First-principles data

Calculations on TlIn6Al8IrO24 (P2/m) with r2SCANh yield a formation energy of -2.41 eV per atom.
Calculations on Fe$_{2}$Mn$_{6}$V$_{7}$(105) surface (I4/mmm) with DFT-r2SCAN yield a work function of 3.80 eV.
Calculations on a H interstitial defect in PbCs (I4$_{1}$/acd) with the study of a defect (r2SCAN+rVV10, against HSE06's band edges) yield a defect's formation energy in mid-gap, under the growth that favours it of 1.13 eV.
With the study of a defect (r2SCAN, against HSE06's band edges, with one trapped carrier's self-interaction removed), we obtain for C on N's site in Zn3Ga4Al3Ge3N13 (P63) a defect's formation energy in mid-gap, under the growth that favours it of 0.96 eV.